{"compound": "Cu2Ag2TeO6", "space_group": "C2/m", "method": "r2SCAN and HSE06", "static ε_r": 9.3}
{"compound": "SnCa2O2Se2", "space_group": "C2/m", "method": "r²SCAN", "static ε_r": 16.7}
{"compound": "AlMnY3S7", "space_group": "P63", "method": "r2SCAN and HSE06", "static ε_r": 16.0}
{"compound": "MgAl2TeSe3", "space_group": "P1", "method": "r2SCAN and r2SCAN+rVV10", "static ε_r": 7.8}